DFT results

- Ca2TiTa2N5 in R3m: r²SCAN, for the best-conducting or the mean polarisation ħω_p of the lowest plasmon (most conductive polarisation or polarisation average) 2.38 eV